DFT results

Compound & Symmetry & System & Functional & E_vac − E_CBM [eV] \\
\hline
HgZnSeTe & P3m1 & (11-20) surface, 12.9 Å film & HSE03 & 4.4 \\